According to HISS, a missing N atom neighboring Cd substituting for Ga in GaN (total magnetization (μB): 1 for q = +1, 0 for q = 0) (remark: one charge is never the lowest (negative U); this method missed its lab check) has a charge-state transition level (+1/0) referenced to the VBM of 1.03 eV and a charge-state transition level (+1/0) under the CBM of 3.03 eV.

According to r2SCAN meta-GGA, Hg substituting for Al in AlN (total magnetization (μB): 1 for q = 0, 0 for q = -1) (remark: this method missed its lab check) has a charge-state transition level (0/-1) referenced to the VBM of 0.84 eV and a charge-state transition level (0/-1) under the CBM of 4.07 eV.

At the HSE06 hybrid DFT level, Ni atom adsorbed on the surface of a freestanding 1T-PtS2 monolayer (remark: the defect holds the carrier little better than the perfect sheet does; such values missed their lab check) shows a charge-state transition level (+2/+1) referenced to the VBM of -0.50 eV, a charge-state transition level (+2/+1) under the CBM of 3.19 eV and a (+2/+1) charge transition level relative to the vacuum level of -7.52 eV.

At the HSE06 hybrid DFT level, Zr-doped 2H-WSe2 monolayer (free-standing) with Zr replacing W and a neighbouring adsorbed H atom (remark: the same atoms are lower as another defect; such values missed their lab check) shows a charge-state transition level (0/-1) referenced to the VBM of 0.65 eV, a charge-state transition level (0/-1) under the CBM of 1.43 eV and a (0/-1) charge transition level relative to the vacuum level of -4.83 eV.

According to HISS, Se on Si's site next to a vacancy of Si in diamond cubic Si [Fd-3m] (net spin 1 μB at charge +1 and 2 μB at charge 0) (remark: the spin is unsure; this method missed its lab check) has a charge-state transition level (+1/0) referenced to the VBM of 0.73 eV and a charge-state transition level (+1/0) under the CBM of 0.69 eV.

According to DD-RSH-CAM, B substituting for Te in 2H-MoTe2 has a charge-state transition level (0/-1) referenced to the VBM of 0.36 eV and a charge-state transition level (0/-1) under the CBM of 0.78 eV.

According to HSE06 hybrid DFT, B on Hf's site in monoclinic HfO2 [P21/c] (in its lowest form at each charge) (remark: not checked against measurements) has a charge-state transition level (0/-1) referenced to the VBM of 0.85 eV, a pressure derivative of the (0/-1) level position above the valence-band maximum of 0 meV/GPa and a pressure coefficient of the energy separation from the (0/-1) level up to the CBM of 0 meV/GPa.

At the dielectric-dependent range-separated hybrid r2SCAN level, one S adatom on unsupported pentagonal single-layer PdS2 (remark: such values missed their lab check) shows a charge-state transition level (0/-1) referenced to the VBM of 2.77 eV, a charge-state transition level (0/-1) under the CBM of -0.01 eV and a (0/-1) charge transition level relative to the vacuum level of -3.76 eV.

At the DD-r2SCAN level, N substituting for O in bixbyite In2O3 [Ia-3, cubic] (ground-state structure at each charge state q) (remark: not checked against measurements) shows a charge-state transition level (0/-1) referenced to the VBM of 2.56 eV, a pressure derivative of the (0/-1) level position above the valence-band maximum of 5 meV/GPa and a pressure coefficient of the energy separation from the (0/-1) level up to the CBM of 31 meV/GPa.

At the HSE06 hybrid DFT level, a missing O atom neighboring N substituting for O in cubic O3Y2 [Ia-3, cubic] (ground-state structure at each charge state q) (remark: its two charges lie on unlike sites or axes; not checked against measurements) shows a charge-state transition level (0/-1) referenced to the VBM of 4.55 eV, a pressure derivative of the (0/-1) level position above the valence-band maximum of 10 meV/GPa and a pressure coefficient of the energy separation from the (0/-1) level up to the CBM of 19 meV/GPa.

According to r2SCAN meta-GGA, W substituting for In neighboring Li substituting for Zn in GaInO4Zn [P2/m, monoclinic] (ordered cations, ground-state configuration in each charge state) (remark: its two charges lie on unlike sites or axes; not checked against measurements) has a charge-state transition level (+2/+1) referenced to the VBM of 1.47 eV, a pressure derivative of the (+2/+1) level position above the valence-band maximum of -39 meV/GPa and a pressure coefficient of the energy separation from the (+2/+1) level up to the CBM of 59 meV/GPa.

At the r2SCAN+rVV10 on r2SCAN geometries level, an interstitial Mo atom in organosilicate glass (SiCOH) with one methyl per three Si atoms (ensemble mean over amorphous models, lowest-energy site in each) (remark: not checked against measurements; the glass is a bond-switching model) shows a charge-state transition level (+2/+1) referenced to the VBM of 2.01 eV and a charge-state transition level (+1/0) referenced to the VBM of 3.53 eV.

At the r2SCAN with HSE06 band edges level, interstitial Ru in wurtzite BeO [P63mc] (remark: a lower state may be missing; less sure for a partly filled d or f shell; the host's gap may be too narrow) shows a charge-state transition level (+1/0) referenced to the VBM of 5.90 eV, a charge-state transition level (+1/0) under the CBM of 3.66 eV, a charge-state transition level (0/-1) referenced to the VBM of 6.37 eV, a charge-state transition level (0/-1) under the CBM of 3.20 eV, a charge-state transition level (-1/-2) referenced to the VBM of 7.11 eV and a charge-state transition level (-1/-2) under the CBM of 2.46 eV.

According to DD-RSH-CAM, interstitial Cl in rhombohedral BaTiO3 [R3m] (remark: a lower state may be missing; the guest may have taken a host atom's site; this method missed its lab check) has a charge-state transition level (+1/-1) referenced to the VBM of 3.50 eV and a charge-state transition level (+1/-1) under the CBM of 1.80 eV.

According to dielectric-dependent range-separated hybrid r2SCAN, Cr interstitial inside the layer of free-standing monolayer 2H-MoSe2 (remark: the same atoms are lower as another defect; such values missed their lab check) has a charge-state transition level (0/-1) referenced to the VBM of 1.91 eV, a charge-state transition level (0/-1) under the CBM of 0.52 eV and a (0/-1) charge transition level relative to the vacuum level of -4.07 eV.

According to PBEsol on r2SCAN geometries, an interstitial Sr atom in OSG (SiCOH) with two methyl groups per three Si atoms (ensemble mean over amorphous models, lowest-energy site in each) (remark: not checked against measurements; the glass is a bond-switching model) has a charge-state transition level (+2/0) referenced to the VBM of 3.37 eV.

According to r2SCAN+rVV10 with HSE06 band edges + a hydrogenic model with r2SCAN's band mass, Cl substituting for S in 1T-HfS2 (remark: this method missed its lab check) has a charge-state transition level (+1/0) referenced to the VBM of 1.83 eV and a charge-state transition level (+1/0) under the CBM of 0.02 eV.

At the r2SCAN meta-GGA level, a missing O atom neighboring Li substituting for Ga in beta-Ga2O3 [C2/m, monoclinic] (ground-state structure at each charge state q) (remark: not checked against measurements) shows a charge-state transition level (+1/0) referenced to the VBM of 0.24 eV, a pressure derivative of the (+1/0) level position above the valence-band maximum of -8 meV/GPa and a pressure coefficient of the energy separation from the (+1/0) level up to the CBM of 53 meV/GPa.

According to DD-RSH-CAM, Ti on Al's site in Al7BN8 [Cm] (an ordered alloy, on the 4b site with 4 N neighbours at a mean 1.90 Å) (remark: less sure for a partly filled d or f shell; this method missed its lab check) has a charge-state transition level (+1/0) referenced to the VBM of 3.51 eV, a charge-state transition level (+1/0) under the CBM of 2.40 eV, a charge-state transition level (0/-1) referenced to the VBM of 4.98 eV and a charge-state transition level (0/-1) under the CBM of 0.93 eV.

According to DD-r2SCAN, Pt substituting for Ga in AsGa (total magnetization (μB): 0 for q = -1, 1 for q = -2) (remark: the spin is unsure) has a charge-state transition level (-1/-2) referenced to the VBM of 1.13 eV and a charge-state transition level (-1/-2) under the CBM of 0.22 eV.

At the r2SCAN+rVV10 with HSE06 band edges level, an interstitial N atom in AlSb (remark: a lower state may be missing; spin-orbit coupling matters here, and is left out) shows a charge-state transition level (+1/0) referenced to the VBM of 0.17 eV, a charge-state transition level (+1/0) under the CBM of 1.59 eV, a charge-state transition level (0/-1) referenced to the VBM of 0.83 eV, a charge-state transition level (0/-1) under the CBM of 0.92 eV, a charge-state transition level (-1/-3) referenced to the VBM of 1.12 eV and a charge-state transition level (-1/-3) under the CBM of 0.64 eV.

According to DD-RSH-CAM, Mo substituting for Al in YAG (Al5O12Y3) (Wyckoff 16a site, 6-fold coordinated by O, mean neighbour distance 1.92 Å) (remark: less sure for a partly filled d or f shell; the host's gap may be too wide) has a charge-state transition level (+3/+2) referenced to the VBM of 2.26 eV, a charge-state transition level (+3/+2) under the CBM of 5.83 eV, a charge-state transition level (+2/+1) referenced to the VBM of 3.29 eV, a charge-state transition level (+2/+1) under the CBM of 4.80 eV, a charge-state transition level (+1/0) referenced to the VBM of 4.45 eV and a charge-state transition level (+1/0) under the CBM of 3.64 eV.

According to DD-RSH-CAM + a hydrogenic model with r2SCAN's band mass, N substituting for C in 3C-CSi [F-43m, cubic] (remark: this method missed its lab check) has a charge-state transition level (+1/0) referenced to the VBM of 2.40 eV and a charge-state transition level (+1/0) under the CBM of 0.04 eV. As measured, CSi (3C, F-43m) has a defect level below the conduction band of 54 meV (for N, donor, level D1) and a defect level below the conduction band of 50 meV (for N, 300 K, donor, shallowest reported).

According to HSE06 hybrid DFT, Nb substituting for Si in low quartz (O2Si) (remark: less sure for a partly filled d or f shell; the carriers may be the host's own; the host's gap may be too narrow; this method missed its lab check) has a charge-state transition level (0/-2) referenced to the VBM of 6.83 eV and a charge-state transition level (0/-2) under the CBM of 0.99 eV.